First-principles data

Q: What does r2SCAN give for Sr2LuNbO6 (P21/c)?
A: The electron effective mass along b is 0.98 mₑ, the electron effective mass in a direction tilted 9 degrees from the a axis is 1.1 mₑ and the effective mass of electrons at an angle of 9° to the normal of the ab plane is 1.1 mₑ.

Task: estimate the r²SCAN+rVV10 result for AgB2F8 (C2/m).
Answer: electron effective mass in a direction tilted 7 degrees from the a axis 25 mₑ